Relaxed structures from a DFT study of one Br atom on free-standing graphene with a Stone-Wales defect

They can include metastable forms, forms that only their symmetry keeps from distorting, and reference structures, such as a clean host or a free molecule. Many lattices were held, and may come from another functional. Learned potentials proposed many of the starting structures, and made any amorphous part.

A sheet (1 Br and 72 C atoms), relaxed in r2SCAN+rVV10:
73
Lattice="14.7365 0 0 -7.3683 12.7622 0 0 0 14" pbc="T T F"
C 6.719 8.746 5.249
C 6.66 10.119 5.236
C 4.214 10.193 5.249
C 5.431 10.828 5.236
C 5.483 8.066 5.252
C 4.243 8.782 5.252
C 5.525 6.682 5.446
C 3.023 8.126 5.446
C 7.969 8.107 5.474
C 3.036 10.956 5.474
C 4.301 6.019 5.62
C 6.774 5.986 5.559
C 3.061 6.734 5.62
C 8.002 6.692 5.571
C 1.796 8.861 5.559
C 1.793 10.276 5.571
C 7.728 10.955 5.587
C 5.622 12.171 5.587
C 6.798 4.584 5.737
C 9.234 5.992 5.746
C 0.569 8.179 5.736
C 9.136 8.898 5.668
C 0.571 10.993 5.745
C 3.137 12.362 5.669
C 9.264 0.319 5.804
C 11.808 0.252 5.774
C 8.037 3.868 5.82
C 4.339 4.633 5.848
C 9.269 4.567 5.832
C 1.842 6.074 5.848
C 10.43 6.739 5.824
C -4.357 8.183 5.803
C -0.67 8.895 5.819
C -0.68 10.311 5.832
C -5.687 10.353 5.774
C 7.052 12.217 5.832
C 0.62 12.403 5.824
C 6.748 0.356 5.941
C 9.291 1.731 5.886
C 6.797 1.769 5.943
C 8.047 2.452 5.888
C 10.509 3.849 5.95
C 5.566 3.9 5.859
C -3.067 6.022 5.94
C -1.868 6.772 5.943
C 0.593 6.771 5.858
C -1.902 8.196 5.888
C -3.147 8.912 5.885
C -1.922 11.026 5.949
C 11.809 1.677 6.011
C 10.551 2.413 5.954
C 5.574 2.492 5.992
C 11.718 4.58 6.011
C -0.63 6.074 5.992
C -3.188 10.345 5.953
C -4.453 11.067 6.011
C -1.894 12.439 6.011
C 4.236 0.4 6.147
C 4.335 1.816 6.143
C -1.773 3.869 6.148
C 3.124 3.985 6.068
C -0.595 4.663 6.144
C 1.888 4.699 6.067
C 13.046 2.408 6.22
C 3.16 2.592 6.234
C 0.664 4.033 6.234
C -4.439 12.502 6.219
C 1.776 0.589 6.436
C -0.379 1.833 6.436
C 1.951 1.959 6.421
C 0.72 2.669 6.421
C 0.271 0.47 6.565
Br 0.004 0.003 8.764

A sheet (1 Br and 72 C atoms, net moment 0.6 μB), relaxed in r2SCAN+rVV10:
73
Lattice="14.7365 0 0 -7.3683 12.7622 0 0 0 14" pbc="T T F"
C 6.708 8.717 5.431
C 6.649 10.088 5.352
C 4.199 10.165 5.421
C 5.416 10.797 5.352
C 5.476 8.048 5.522
C 4.235 8.764 5.516
C 7.966 8.095 5.622
C 3.032 10.944 5.616
C 7.731 10.924 5.594
C 5.598 12.15 5.615
C 9.14 8.889 5.74
C 3.132 12.359 5.734
C 11.804 0.253 5.778
C 6.775 5.984 5.839
C 5.523 6.677 5.778
C 8.002 6.683 5.763
C 3.025 8.119 5.776
C 1.799 8.858 5.838
C -5.683 10.348 5.78
C 1.793 10.27 5.761
C 7.06 12.218 5.768
C 9.265 0.319 5.886
C 9.239 5.989 5.89
C 10.437 6.738 5.938
C -4.352 8.18 5.89
C 0.572 10.994 5.89
C 0.622 12.405 5.936
C 9.296 1.731 5.972
C 11.821 1.682 5.99
C 10.559 2.412 5.997
C 8.054 2.45 6.046
C 10.518 3.847 6.031
C 8.043 3.866 6.012
C 6.803 4.583 6.02
C 9.275 4.564 5.97
C 4.308 6.026 6.032
C 3.068 6.742 6.033
C -1.901 8.198 6.048
C 0.573 8.181 6.022
C -3.144 8.914 5.975
C -0.668 8.897 6.015
C -3.186 10.349 6.002
C -0.679 10.313 5.972
C -1.922 11.031 6.034
C -4.448 11.077 5.996
C 6.753 0.357 6.073
C 6.803 1.769 6.128
C 11.726 4.581 6.116
C -3.062 6.023 6.073
C -1.865 6.774 6.129
C -1.89 12.443 6.117
C 0.316 0.54 6.209
C 13.056 2.411 6.209
C 5.577 3.906 6.205
C 0.599 6.78 6.206
C -4.434 12.511 6.209
C 4.241 0.404 6.261
C 5.584 2.493 6.264
C -1.767 3.87 6.261
C 4.351 4.645 6.277
C -0.629 6.08 6.266
C 1.852 6.089 6.278
C 1.773 0.606 6.379
C -0.359 1.834 6.384
C 4.343 1.817 6.392
C -0.593 4.666 6.394
C 3.139 3.998 6.517
C 1.897 4.715 6.518
C 1.956 1.959 6.627
C 3.174 2.595 6.58
C 0.721 2.67 6.629
C 0.664 4.043 6.582
Br 5.514 11.497 8.648

A sheet (1 Br and 72 C atoms, net moment 1 μB), relaxed in r2SCAN+rVV10:
73
Lattice="14.7365 0 0 -7.3683 12.7622 0 0 0 14" pbc="T T F"
C 6.696 8.716 5.219
C 6.638 10.089 5.152
C 4.187 10.165 5.229
C 5.404 10.802 5.16
C 5.464 8.046 5.299
C 4.223 8.762 5.303
C 7.953 8.092 5.402
C 3.019 10.941 5.417
C 7.721 10.926 5.379
C 5.588 12.157 5.395
C 5.51 6.672 5.542
C 7.989 6.68 5.536
C 3.01 8.115 5.547
C 9.127 8.887 5.524
C 7.048 12.225 5.547
C 3.122 12.356 5.539
C 11.796 0.248 5.581
C 6.762 5.98 5.606
C 1.785 8.853 5.615
C -5.695 10.346 5.566
C 1.778 10.266 5.55
C 9.251 0.316 5.683
C 9.259 4.562 5.749
C 9.224 5.986 5.667
C 10.423 6.734 5.718
C -4.365 8.176 5.673
C 0.559 10.989 5.681
C 0.609 12.401 5.73
C 9.282 1.73 5.76
C 11.808 1.685 5.789
C 8.04 2.447 5.827
C 10.544 2.411 5.785
C 10.503 3.844 5.815
C 8.028 3.864 5.787
C 6.789 4.579 5.787
C 4.293 6.019 5.787
C 3.054 6.734 5.788
C -1.915 8.192 5.829
C 0.557 8.174 5.794
C -3.157 8.909 5.76
C -0.682 8.89 5.795
C -3.2 10.345 5.792
C -0.693 10.307 5.76
C -1.936 11.026 5.826
C -4.46 11.073 5.789
C 6.74 0.353 5.863
C 6.789 1.765 5.91
C 11.71 4.578 5.898
C -3.078 6.02 5.854
C -1.88 6.767 5.908
C -1.904 12.439 5.909
C 0.301 0.525 6.042
C 13.03 2.411 6.014
C 5.569 2.489 6.039
C 5.562 3.902 5.969
C 4.338 4.64 6.033
C -0.643 6.069 6.041
C 1.837 6.081 6.032
C 0.585 6.772 5.972
C -4.448 12.507 6.01
C 4.228 0.4 6.055
C -1.784 3.865 6.051
C 1.759 0.599 6.196
C 4.328 1.815 6.175
C -0.608 4.661 6.18
C -0.386 1.817 6.273
C 3.124 3.993 6.279
C 1.883 4.707 6.276
C 1.941 1.958 6.431
C 3.16 2.592 6.36
C 0.652 4.035 6.366
C 0.714 2.668 6.454
Br 13.918 1.186 8.848

A sheet (1 Br and 72 C atoms, net moment 1 μB), relaxed in r2SCAN+rVV10:
73
Lattice="14.7365 0 0 -7.3683 12.7622 0 0 0 14" pbc="T T F"
C 7.707 11.777 5.444
C 0.917 -0.001 5.981
C 7.846 10.772 6.486
C 1.928 0.535 6.714
C -5.587 10.253 6.794
C -4.349 11.024 6.803
C -4.282 12.463 6.853
C -3.119 10.312 7.003
C 4.297 0.381 7.131
C -3.105 8.889 7.124
C 9.179 8.868 7.132
C 6.708 10.216 7.11
C -1.879 11.012 7.111
C 1.874 1.856 7.218
C -4.324 8.17 7.21
C -1.875 8.181 7.211
C -0.644 8.884 7.21
C -0.65 10.3 7.188
C -1.854 12.427 7.183
C 6.74 0.37 7.303
C 4.303 1.801 7.291
C -1.868 6.763 7.309
C 0.592 6.761 7.33
C 10.418 6.754 7.344
C 7.965 8.142 7.292
C 0.584 8.175 7.273
C 3.041 8.162 7.344
C 6.731 8.833 7.334
C 1.813 8.876 7.286
C 4.268 8.851 7.327
C 1.806 10.29 7.279
C 4.249 10.261 7.267
C 5.487 10.942 7.272
C 0.582 11.004 7.256
C 3.036 10.992 7.305
C 0.595 12.421 7.309
C 9.19 0.366 7.389
C 6.75 1.785 7.394
C 0.643 2.544 7.415
C 3.086 2.532 7.363
C 5.523 2.499 7.405
C 0.613 3.957 7.397
C -0.628 4.644 7.412
C 1.841 4.65 7.406
C 11.65 4.628 7.45
C -3.09 6.047 7.365
C 9.2 6.033 7.425
C -0.637 6.059 7.352
C 1.824 6.058 7.387
C 7.97 6.737 7.421
C 3.053 6.752 7.412
C 5.499 8.145 7.424
C 3.042 12.41 7.377
C 9.202 1.78 7.487
C 7.977 2.491 7.474
C -1.855 3.93 7.465
C 3.072 3.941 7.459
C 5.52 3.915 7.496
C 7.975 3.909 7.513
C 10.43 3.908 7.518
C 4.295 4.633 7.496
C 6.747 4.618 7.521
C 9.202 4.616 7.496
C 4.282 6.044 7.48
C 6.743 6.033 7.504
C 5.511 6.74 7.489
C 11.637 0.345 7.556
C -0.582 1.93 7.643
C 10.437 2.485 7.573
C 12.888 2.511 7.618
C 5.402 12.295 7.562
C 11.661 1.775 7.653
Br 14.232 0.247 8.556

A sheet (1 Br and 72 C atoms, net moment 1 μB), relaxed in r2SCAN+rVV10:
73
Lattice="14.7365 0 0 -7.3683 12.7622 0 0 0 14" pbc="T T F"
C -6.476 11.431 5.712
Br 13.563 0.729 5.9
C -6.01 12.512 6.172
C 7.984 10.649 6.885
C 2.043 0.484 7.077
C 5.248 12.343 7.126
C -0.696 2.047 7.21
C 6.706 10.197 7.344
C 1.863 1.861 7.443
C 5.468 10.963 7.361
C 0.603 2.559 7.458
C -5.544 10.217 7.539
C 11.561 0.374 7.616
C -4.239 12.44 7.579
C 11.6 1.816 7.721
C 12.824 2.575 7.668
C -4.317 11.003 7.652
C 6.713 8.862 7.845
C 4.267 10.296 7.824
C 4.298 0.378 7.945
C 3.045 2.526 7.86
C 0.585 3.937 7.882
C 4.274 1.803 7.996
C 10.402 2.507 8.044
C -1.886 3.946 8.034
C -0.645 4.639 8.047
C 5.491 8.171 8.045
C 7.945 8.161 8.013
C 4.268 8.886 8.02
C 9.18 8.865 7.963
C -3.114 10.309 7.999
C 3.04 11.008 7.993
C 3.017 12.428 7.979
C 3.04 3.931 8.057
C 1.81 4.636 8.056
C -3.108 8.891 8.147
C -1.88 11.013 8.133
C -1.863 12.429 8.137
C 6.726 0.378 8.237
C 9.175 0.38 8.163
C 9.176 1.798 8.17
C 5.488 2.505 8.189
C 5.49 3.924 8.237
C 10.402 3.923 8.194
C 4.264 4.634 8.199
C 11.626 4.638 8.205
C 6.718 6.049 8.25
C -0.646 6.051 8.206
C 1.808 6.052 8.188
C 4.264 6.053 8.224
C 0.581 6.762 8.22
C 3.038 6.762 8.211
C 5.492 6.761 8.202
C 7.944 6.76 8.215
C -4.332 8.176 8.169
C -1.879 8.183 8.246
C 0.582 8.18 8.247
C 3.041 8.183 8.167
C -0.648 8.888 8.247
C 1.811 8.888 8.198
C -0.65 10.305 8.23
C 1.815 10.304 8.167
C 0.584 11.013 8.231
C 0.585 12.43 8.239
C 6.72 1.795 8.25
C 7.949 2.505 8.265
C 7.946 3.923 8.288
C 6.718 4.632 8.288
C 9.174 4.631 8.286
C -3.105 6.054 8.277
C 9.174 6.051 8.284
C -1.877 6.762 8.264
C 10.401 6.762 8.275

A sheet (1 Br and 72 C atoms, net moment 1 μB), relaxed in r2SCAN+rVV10:
73
Lattice="14.7365 0 0 -7.3683 12.7622 0 0 0 14" pbc="T T F"
Br 7.846 11.466 4.988
C 7.868 11.672 6.815
C -6.511 12.397 7.821
C 7.989 10.912 8.119
C 1.896 0.397 8.417
C -5.489 10.238 8.417
C -4.293 10.977 8.517
C -4.29 12.417 8.579
C 1.788 1.748 8.728
C 7.957 8.19 8.741
C 9.216 8.861 8.654
C -3.07 10.283 8.714
C 6.748 10.355 8.668
C 4.281 0.364 8.811
C 0.478 2.346 8.83
C -4.301 8.158 8.782
C -3.074 8.867 8.785
C 6.731 8.936 8.787
C -1.849 11 8.835
C 5.604 11.179 8.848
C -0.807 1.629 8.872
C 4.25 1.781 8.889
C 3.011 2.478 8.885
C 12.818 2.477 8.942
C 0.53 3.821 8.91
C -1.89 3.899 8.949
C -0.659 4.587 8.94
C 1.775 4.575 8.938
C -3.097 6.037 8.925
C -0.639 6.022 8.946
C 6.711 6.069 8.934
C 9.172 6.064 8.898
C -1.86 6.739 8.921
C 10.416 6.748 8.878
C 5.491 6.785 8.949
C 7.943 6.783 8.862
C -1.848 8.158 8.88
C 5.509 8.215 8.917
C -0.622 8.873 8.915
C 4.302 8.951 8.947
C -0.621 10.297 8.914
C 4.336 10.4 8.943
C -1.857 12.42 8.876
C 5.571 12.667 8.894
C 6.726 0.376 8.959
C 9.183 0.394 9.006
C 11.646 0.436 8.972
C 6.703 1.798 8.98
C 9.147 1.81 9.012
C 11.563 1.841 8.987
C 5.475 2.503 8.961
C 7.924 2.517 9.002
C 10.362 2.533 9.006
C 3.016 3.899 8.953
C 5.475 3.925 8.98
C 7.927 3.937 8.982
C 10.379 3.947 8.981
C 4.245 4.629 8.978
C 6.703 4.646 8.973
C 11.623 4.623 8.959
C 9.158 4.653 8.962
C 1.804 6.017 8.961
C 4.261 6.057 8.975
C 0.587 6.74 8.954
C 3.038 6.762 8.973
C 0.603 8.166 8.955
C 3.064 8.203 8.972
C 1.833 8.895 8.975
C 1.843 10.317 8.986
C 0.606 11.015 8.969
C 3.077 11.048 8.986
C 0.593 12.435 8.984
C 3.056 12.461 8.994
